First-principles data

Au4In7Bi [Amm2], +1.6% biaxial strain parallel to (100)
functional: RPBE
theoretical energy band gap: 0.00 eV